Simulation summary

An interstitial Ti atom (Ti_i) in 4H-silicon carbide (4H polytype, charge +3, spin 1/2, about Cs symmetry, nucleus: C with 4 Si at 1.84 to 1.89 Å, 3.92 Å from the atom with the most spin) was studied in PBEsol on HSE06 geometries (remark: a mean over unlike nuclei or directions), where its carbon-13 contact hyperfine coupling equals 12.2 MHz, its b(¹³C) (where A∥ = a + 2b) equals 1.32 MHz and its Voronoi spin population of the atom equals 0.011 electrons.